Calculated properties

Task: estimate the PET-MAD-S 1.6 (machine-learned potential) result for MoP2 (C2/m, No. 12).
Answer: ΔH_f -0.53 eV/atom

Task: estimate the PBEsol+D3 result for a sheet of TlGaSeTe (R3m) (1 layer) (remark: doubtful).
Answer: ionization potential 5.17 eV